Computed values

With r²SCAN, we obtain for BaTiPt (P4/nmm, no. 129) an enthalpy of formation of -0.65 eV atom⁻¹.
With HSE, we obtain for monoclinic CrCl3 a largest unsigned sphere-projected magnetic moment among chromium sites of 2.77 μB. When CrCl3 (vacancy-ordered CdCl2 type) is measured, the ordered moment is 3 μB (for Cr).
With r²SCAN, we obtain for Ag8AuF6 (P-3, no. 147) an interband part of Im ε(ω) at a photon energy of 3 eV of 2.9 and an interband part of Im ε(ω) at a photon energy of 5 eV of 3.3.
Calculations on CsRbMoSe4 (P21/m, no. 11) with r2SCAN+rVV10 yield an electron occupation of the 5p subshell per cesium atom of 6.0, a normalized first moment of the occupied Cs 5p projected density of states about the VBM of -7.78 eV, an electron occupation of the 4p subshell per rubidium atom of 6.0, a normalized first moment of the occupied Rb 4p projected density of states about the VBM of -10.25 eV, an electron occupation of the 4d subshell per molybdenum atom of 5.0 and an electron occupation of the 4p subshell per selenium atom of 4.6.